{"compound": "GaIn₃Au₄Sr₂", "space_group": "P-4m2", "method": "DFT-r2SCAN", "450 nm reflectance [%]": 65, "550 nm reflectance [%]": 71, "633 nm reflectance [%]": 73, "650 nm reflectance [%]": 73}
{"compound": "IrRhBiO₆", "space_group": "P4₂nm", "method": "DFT-r2SCAN", "maximum ρλ over the transport axes [×10⁻¹⁶ Ω m²]": 86.2}
{"compound": "CdNi₂Nd₂", "space_group": "P4/mbm", "method": "DFT-r2SCAN", "density of states at the Fermi level [per eV per atom]": 0.63}
{"compound": "C₈H₉N₃", "space_group": "P2₁/c", "method": "r2SCAN+rVV10", "average QTAIM atomic volume of C [Å3]": 9.6, "average QTAIM atomic volume of H [Å3]": 6.0, "average QTAIM atomic volume of N [Å3]": 14.9}